Simulation summary

Task: estimate the PET-OMAD-S+D3(BJ) (machine-learned potential) result for monoclinic Br<sub>4</sub>Cl<sub>2</sub>NaTeTl in No. 5 (remark: doubtful: it relaxed to a cell whose proportions differ from the given one's by over 8%).
Answer: formation energy -0.97 eV per atom

Q: What does LDA give for BaSrIn2N2 in Imma (remark: doubtful: it includes the strain energy of another functional's geometry)?
A: The formation energy is -0.61 eV per atom.

Q: What does r2SCAN give for hexagonal MgN<sub>2</sub>W in No. 186?
A: The formation energy is -0.73 eV per atom.

Task: estimate the vdW-DF2 result for monoclinic BrOSc in No. 12.
Answer: formation energy -3.11 eV per atom

Task: estimate the r2SCAN result for SrMgAl4 in P6/mmm.
Answer: formation energy -0.16 eV per atom

Task: estimate the PET-OMAD-S (machine-learned potential) result for tetragonal GeLaZn in No. 129.
Answer: formation energy -0.52 eV per atom

Q: What does AM05 give for trigonal HgMg<sub>2</sub>S<sub>6</sub>Zn<sub>3</sub> in No. 156 (remark: doubtful: it includes the strain energy of another functional's geometry)?
A: The formation energy is -0.83 eV per atom.

Task: estimate the r2SCAN+SOC result for rhombohedral BaGaLiPd in No. 160.
Answer: formation energy -0.53 eV per atom

Task: estimate the r2SCAN result for rhombohedral Bi<sub>2</sub>Cs<sub>2</sub>K<sub>2</sub>Zn in No. 166.
Answer: formation energy -0.49 eV per atom

Task: estimate the HSE06 result for AgCu2AuSn2 in I4mm.
Answer: formation energy -0.02 eV per atom

Task: estimate the vdW-DF-cx result for monoclinic GaInN<sub>6</sub>Sc<sub>4</sub> in No. 8 (remark: doubtful: it includes the strain energy of another functional's geometry).
Answer: formation energy -1.53 eV per atom

Task: estimate the r2SCAN+rVV10 result for orthorhombic Co<sub>4</sub>GaSn<sub>3</sub> in No. 47.
Answer: formation energy 0.13 eV per atom

Task: estimate the PBEsol result for monoclinic AsGa<sub>3</sub>InN<sub>3</sub> in No. 6.
Answer: formation energy -0.21 eV per atom

Task: estimate the r2SCAN result for K2MgCdAs2 in P-4m2.
Answer: formation energy -0.71 eV per atom

Q: What does optB88-vdW give for hexagonal AgRb<sub>3</sub>Te in No. 176 (remark: doubtful: it includes the strain energy of another functional's geometry)?
A: The formation energy is -0.65 eV per atom.

Q: What does PBEsol give for rhombohedral ordered Mg<sub>0.4</sub>Zn<sub>0.6</sub>O in No. 166?
A: The formation energy is -1.96 eV per atom.

Task: estimate the PET-OMAD-S (machine-learned potential) result for trigonal SSr<sub>3</sub>Te<sub>2</sub> in No. 164.
Answer: formation energy -1.87 eV per atom

Q: What does MACE-MPA-0 (machine-learned potential) give for hexagonal CoNbP in No. 189?
A: The formation energy is -0.88 eV per atom.

Task: estimate the r2SCAN+SOC result for Ti3Mo5 in Amm2.
Answer: formation energy -0.09 eV per atom

Task: estimate the HSE06+D3(BJ) result for triclinic ordered SnS<sub>1.5</sub>Se<sub>0.5</sub> in No. 2.
Answer: formation energy -0.57 eV per atom

Q: What does r2SCAN-L give for Y₄GaPS₂ in P2/m?
A: The formation energy is -1.72 eV per atom.

Q: What does SevenNet-l3i5 (machine-learned potential) give for rhombohedral ordered Ge<sub>0.625</sub>Sn<sub>0.375</sub> in No. 160?
A: The formation energy is 0.02 eV per atom.

Task: estimate the PBEsol result for rhombohedral InO<sub>6</sub>Sc<sub>3</sub> in No. 148.
Answer: formation energy -3.09 eV per atom

Q: What does PET-OMAD-S (machine-learned potential) give for orthorhombic GaInN<sub>5</sub>Sc<sub>3</sub> in No. 44?
A: The formation energy is -1.22 eV per atom.

Task: estimate the OFR2 result for Zr2Zn in I4/mmm.
Answer: formation energy -0.19 eV per atom

Task: estimate the LDA result for rhombohedral CSbZr<sub>2</sub> in No. 166.
Answer: formation energy -0.83 eV per atom

Task: estimate the LDA result for TiTaCu2 in Pmmm.
Answer: formation energy 0.01 eV per atom

Q: What does r2SCAN give for rhombohedral Ba<sub>3</sub>O<sub>6</sub>W in No. 148?
A: The formation energy is -2.87 eV per atom.

Q: What does PBEsol give for vacancy-ordered double perovskite Cl<sub>6</sub>Cs<sub>2</sub>Sn?
A: The formation energy is -1.59 eV per atom.

Q: What does SOGGA give for orthorhombic AgAsEu<sub>4</sub> in No. 65 (remark: doubtful: it includes the strain energy of another functional's geometry)?
A: The formation energy is -0.50 eV per atom.

Task: estimate the revTPSS result for cubic Laves phase SrPd2 in Fd-3m.
Answer: formation energy -0.55 eV per atom

Task: estimate the r2SCAN+D3(BJ)-ATM result for monoclinic GeLiO<sub>5</sub>Ta in No. 15 (remark: doubtful: it includes the strain energy of another functional's geometry).
Answer: formation energy -2.51 eV per atom